Simulation summary

According to rev-vdW-DF2, a zinc-for-germanium substitution in GeSb2Te4 in R3m (sublattice concentration 1/4) (remark: doubtful: it includes the strain energy of another functional's geometry) has a substitution energy of -0.24 eV.
At the PET-OMat-S+D3(BJ) (machine-learned potential) level, a lead-for-aluminum substitution in ordered CuAlS1.5Se0.5 in C2 (sublattice concentration 1/8) shows a substitution energy of 2.56 eV.
At the PBEsol+D3 level, a phosphorus-for-sulfur substitution (site 4 of 4) in PbZnS2 in P3m1 (sublattice concentration 1/16) (remark: doubtful: it includes the strain energy of another functional's geometry) shows a substitution energy of 1.12 eV.
According to DFT-PBEsol, an indium-for-hafnium substitution in Hf3Zn3N in Fd-3m (sublattice concentration 1/12) has a substitution energy of 2.37 eV.
According to DFT-PBEsol, Au substituting for Cu (next to 12 Cu) in AgCu4 in I4/mmm (1 in 20) has a substitution energy of -0.18 eV.
According to DFT-PBEsol, a cadmium-for-silicon substitution in Fe5B2Si in I4/mcm (sublattice concentration 1/4) (remark: doubtful: it relaxed to a cell whose proportions differ from the given one's by over 8%) has a substitution energy of 3.94 eV.
At the AM05 level, a cadmium-for-aluminum substitution (site 1 of 2) in RuNiCu2Al4 in Amm2 (sublattice concentration 1/16) (remark: doubtful: it includes the strain energy of another functional's geometry) shows a substitution energy of 1.41 eV.
At the optB88-vdW level, Au substituting for Hg (next to 4 Te) in Hg5SeTe4 in I-4 (1 in 15) (remark: doubtful: it includes the strain energy of another functional's geometry) shows a substitution energy of 0.67 eV.
According to r2SCAN+D3(BJ), W substituting for Sn in A15 Nb3Sn in Pm-3n (1 in 8) has a substitution energy of 0.44 eV.
At the DFT (LDA) level, a hafnium-for-magnesium substitution in wurtzite-stannite MgCu2SiS4 (sublattice concentration 1/4) (remark: doubtful: it includes the strain energy of another functional's geometry) shows a substitution energy of 2.12 eV.
At the MACE-MPA-0 (machine-learned potential) level, an yttrium-for-calcium substitution in Ca2SiS4 in Fddd (sublattice concentration 1/8) shows a substitution energy of 0.30 eV.
At the DFT (r2SCAN) level, a ruthenium-for-iron substitution (next to 2 Al and 12 Fe) in Fe3Al in P4/mmm (sublattice concentration 1/24) shows a substitution energy of 0.34 eV.
At the DFT (r2SCAN) level, a gold-for-boron substitution in AgBC4N4 in P-43m (sublattice concentration 1/4) shows a substitution energy of 3.27 eV.
According to DFT (LDA), an arsenic-for-selenium substitution (2-fold site) in Ag2TeSe4 in Pbam (sublattice concentration 1/16) (remark: doubtful: it includes the strain energy of another functional's geometry) has a substitution energy of -0.04 eV.
According to PET-OMAD-S (machine-learned potential), a chlorine-for-sulfur substitution (site 3 of 6) in TiSn3S6Te2 in P3m1 (sublattice concentration 1/24) (remark: doubtful: it includes the strain energy of another functional's geometry) has a substitution energy of -0.30 eV.
According to DFT-PBEsol, Si substituting for Ge in Mg2Co2Ge in C2/m (1 in 6) has a substitution energy of -0.46 eV.